Simulation summary

## AcAgSn in P63/mmc
anisotropic Eliashberg theory in r2SCAN results
r2SCAN superconducting critical temperature from the anisotropic Eliashberg equations: 0.0 K

## Ti3ON2 in Immm, orthorhombic
anisotropic Eliashberg theory in r2SCAN results
r2SCAN superconducting critical temperature from the anisotropic Eliashberg equations: 21.7 K